Computed values

HSE06@PBE run on CdHgS2 (P3m1), (11-20) surface, 8.4 Å film finished: CBM depth below vacuum = 4.5 eV
vdW-DF-C09 run on W2CrMoO12 (Cm), sheet, 2 layers (remark: doubtful) finished: CBM depth below vacuum = 6.6 eV
PBEsol run on ordered WSe1.75S0.25, 2D sheet (remark: doubtful) finished: CBM depth below vacuum = 3.5 eV
WC run on LaSi2NbO8 (I-4m2), (100) surface, 6.9 Å film finished: CBM depth below vacuum = 4.7 eV
HSE06@PBE run on (11-20)-oriented LaY2LuO6 surface (P3m1, no. 156), 3.7 Å thick film finished: CBM depth below vacuum = 1.4 eV
HSE06@PBE run on (11-20)-oriented Al2O3 surface (R3m, no. 160), 6.1 Å thick film finished: CBM depth below vacuum = 2.4 eV [lab value: Al2O3 (amorphous): electron affinity 3 eV]
PBEsol+D3 run on GaSe, neutral Se vacancy in a sheet, 36-atom host supercell finished: CBM depth below vacuum = 4.5 eV
r²SCAN run on akimotoite (MgSiO3) (R-3), (0001) surface, 18.3 Å film finished: CBM depth below vacuum = 0.6 eV
HSE06@PBE run on (100)-oriented ordered Sn0.25Si0.75 surface (C2/m, no. 12), 9.9-Å-thick slab passivated with hydrogen finished: CBM depth below vacuum = 3.4 eV
PBEsol run on beta-Si3N4 (P63/m), (0001) surface, 4.4 Å film finished: CBM depth below vacuum = 4.6 eV [lab value: Si3N4 (amorphous): electron affinity 2.1 eV]
revPBE run on HgCdSTe (R3m), (11-20) surface, 6.6 Å film finished: CBM depth below vacuum = 3.6 eV
PBEsol run on (100)-oriented Cs3BrI2 surface (Cmmm, no. 65), 12.6 Å thick film finished: CBM depth below vacuum = 1.4 eV